aqueous reaction H3PO4 + Zn(OH)(OGa(OH)2(H2O))(H2O)2 → Zn(OH)(OP(O)(OH)2)(H2O)2 + Ga(OH)3(H2O), pure water as a continuum only, non-dissociated solutes at 1 mol/L / DLPNO-CCSD(T)/CBS//B3LYP-D4 plus ωB97M-V/SMD solvation (remark: checked against only a few measurements) / ΔG of reaction (25 °C) -10.0 kJ mol⁻¹
Ir, monovacancy (V_Ir) / r2SCAN meta-GGA (remark: the same calculation in PBEsol missed its lab check) / principal value of the isotropic elastic dipole tensor, P (positive = expansive) -12.5 eV